Simulation summary

Formula, Space group, System, Method, Remark, Result
tetragonal Ca2MgSnN, P4/mmm, -, MACE-MPA-0 (machine-learned potential), -, C44 53.01 GPa; Poisson's ratio (Voigt–Reuss–Hill average) 0.221; longitudinal sound speed in the polycrystalline material 5.135 km s⁻¹; isotropic aggregate V_S 3.074 km s⁻¹; Θ_D (elastic) 363.6 K
Ti3Ru4Ta, Pmmm, -, LDA, doubtful: it includes the strain energy of another functional's geometry, E_f -0.64 eV per atom
B20 CoSi, -, +2.4% strain applied along the [110] axis, PBEsol, -, average volume per atom 10.7 A^3/atom
TaVSi4, Cm, -, PBEsol+DMFT, -, max. long-lived d moment (PM state) 0.195 μ_B; maximum equal-time d-shell moment 1.833 μ_B; effective mass enhancement 1.091
monoclinic Cs2Na3AgF6, C2, -, r2SCAN, -, ε_s 6.7
rhombohedral Al5N4Sb, R3m, -, PET-MAD-S 1.6 (machine-learned potential), -, E_f -1.17 eV per atom
monoclinic CdGeAsSb, Cc, lattice fixed to that of CdSnAsSb, SevenNet-0 (machine-learned potential), without LO-TO splitting, highest optical phonon frequency at Γ 179 cm-1
monoclinic ordered MgSnSe1.5Te0.5, Cm, -, r2SCAN, doubtful, mean clamped-ion dielectric constant 14.19; orientationally averaged refractive index in the long-wavelength limit 3.767